First-principles data

Calculations on Th (space group Fm-3m) with PBE yield a magnetic moment of 0.00 μB/atom.
With r²SCAN, we obtain for TbNiBN (space group P4/nmm) (remark: 4f moments left out) a magnetic moment of 0.00 μB/atom.
Calculations on DyGa$_{3}$ (space group Pm$\bar{3}$m) with BEEF-vdW (remark: 4f moments left out) yield a magnetic moment of 0.00 μB/atom.
Calculations on Ac$_{2}$IF$_{5}$ (space group P$\bar{3}$m1) with r²SCAN yield a magnetic moment of 0.00 μB/atom.